| Compound | Space group | Functional | Calculated least direct gap [eV] |
|---|---|---|---|
| hexagonal KBaCO₃F | P6̄m2 | HSE06 hybrid DFT | 5.68 |